{"compound": "cubic Cu", "space_group": "Fm-3m", "system": "cleavage through a sheet of Hf on Cu sites in the (111) plane, 1 Hf per 4 primitive in-plane unit cells (planar density 4.52 × 10¹⁴ cm⁻²), electrically neutral cell, fracture plane between layers initially 2.06 Å apart", "method": "RPBE on rescaled r2SCAN geometries", "remark": "the same calculation in r2SCAN missed its lab check", "E_seg per Hf atom (bulk → relaxed cleavage surface, negative values weaken cohesion) [eV]": -0.12, "relative change in relaxed work of separation with respect to the pure crystal [%]": -3.7}
{"compound": "Al", "space_group": "Fm-3m", "system": "cleavage through a sheet of Hf on Al sites in the (111) plane, 3.63 Hf per nm² or 1 per 4 primitive cells of the plane, neutral cell, cut between atomic planes 2.30 Å apart", "method": "r²SCAN", "remark": "this method missed its lab check", "E_seg per Hf atom (bulk → relaxed cleavage surface, negative values weaken cohesion) [eV]": 0.28, "relative change in relaxed work of separation with respect to the pure crystal [%]": 8.6}